Compound  Space group  Case  Functional  Remark  Result
RuB2  Pmmn  -  r2SCAN+SOC  -  density of states within about 0.4 eV of the Fermi energy 0.228 states/eV per atom
Mo4TaTi  No. 65  neutral molybdenum vacancy defect (site 2 of 2), 36-atom cell  GGA-PBEsol  -  density of states within about 0.4 eV of the Fermi energy 0.725 states/eV per atom
NiYB4  No. 139  -  r2SCAN-L  -  density of states within about 0.4 eV of the Fermi energy 0.263 states/eV per atom
Zn2AuBaGe  No. 107  -  r²SCAN  -  density of states within about 0.4 eV of the Fermi energy 0.359 states/eV per atom
ZnCu3  No. 194  nickel atom occupying a zinc lattice site, 1 in 6  GGA-PBEsol  doubtful  density of states within about 0.4 eV of the Fermi energy 0.323 states/eV per atom
W2Ta5CN6  No. 156  -  HSEsol  -  density of states within about 0.4 eV of the Fermi energy 0.232 states/eV per atom
TaHf4SSe9  No. 1  neutral tantalum on the hafnium site (site 3 of 4), 30-atom cell  rVV10  -  density of states within about 0.4 eV of the Fermi energy 0.279 states/eV per atom
FeGdSi  No. 129  indium atom occupying a silicon lattice site, 1 in 8  GGA-PBEsol  -  density of states within about 0.4 eV of the Fermi energy 0.950 states/eV per atom; spin polarisation in the vicinity of the Fermi level -5.93 %; M_tot per cell 59.29 μ_B; largest single-site spin moment (m_max) 7.066 μ_B
Y2Rh3Cu  R-3m  -  r2SCAN+rVV10  -  density of states within about 0.4 eV of the Fermi energy 0.686 states/eV per atom
AlAg  No. 11  neutral oxygen interstitial, 32-atom cell  r2SCAN+rVV10  -  density of states within about 0.4 eV of the Fermi energy 0.216 states/eV per atom
SnTi3  No. 221  bismuth atom occupying a tin lattice site, 1 in 8  r2SCAN+SOC  -  density of states within about 0.4 eV of the Fermi energy 1.345 states/eV per atom
Sc2AsTe  No. 166  selenium atom occupying a tellurium lattice site, 1 in 7  HISS  -  density of states within about 0.4 eV of the Fermi energy 0.349 states/eV per atom
Al4Ni3Rh  No. 123  manganese atom occupying a nickel lattice site (site 1 of 2), 1 in 12  GGA-PBEsol  -  density of states within about 0.4 eV of the Fermi energy 0.488 states/eV per atom
InPd5  No. 155  neutral boron interstitial, 24-atom cell  r²SCAN  -  density of states within about 0.4 eV of the Fermi energy 0.564 states/eV per atom
NbZr5Hf2N8  No. 10  lead atom occupying a hafnium lattice site, 1 in 4  HSE  -  density of states within about 0.4 eV of the Fermi energy 0.235 states/eV per atom
NiInAg2F8  No. 10  -  rVV10  -  density of states within about 0.4 eV of the Fermi energy 0.510 states/eV per atom; spin polarisation in the vicinity of the Fermi level 14.54 %; largest single-site spin moment (m_max) 1.216 μ_B
Ca4Sr3  No. 139  -  HSE  -  density of states within about 0.4 eV of the Fermi energy 1.089 states/eV per atom
Zr  No. 225  neutral interstitial zirconium, 27-atom cell  DFT-LDA  -  density of states within about 0.4 eV of the Fermi energy 1.404 states/eV per atom
MnGa4Al  I4/mcm  neutral H interstitial, 24-atom cell  r²SCAN  -  density of states within about 0.4 eV of the Fermi energy 0.443 states/eV per atom; spin polarisation in the vicinity of the Fermi level -23.59 %; M_tot per cell 7.574 μ_B; largest single-site spin moment (m_max) 2.211 μ_B
MoCo2Al  P4/mmm  neutral Al vacancy, 32-atom cell  GAM  -  density of states within about 0.4 eV of the Fermi energy 0.770 states/eV per atom
Al6Cu2AgNi  No. 156  iron atom occupying a nickel lattice site, 1 in 4  r2SCAN+rVV10  -  density of states within about 0.4 eV of the Fermi energy 0.214 states/eV per atom
PtTi3O  No. 140  -  GGA-PBEsol  -  density of states within about 0.4 eV of the Fermi energy 0.953 states/eV per atom
Al5Ru2Mn  No. 139  -  SCAN+rVV10  -  density of states within about 0.4 eV of the Fermi energy 0.337 states/eV per atom; spin polarisation in the vicinity of the Fermi level -44.00 %; largest single-site spin moment (m_max) 2.120 μ_B
AlMoTiC  No. 186  neutral carbon on the aluminum site, 32-atom cell  HSE  -  density of states within about 0.4 eV of the Fermi energy 0.339 states/eV per atom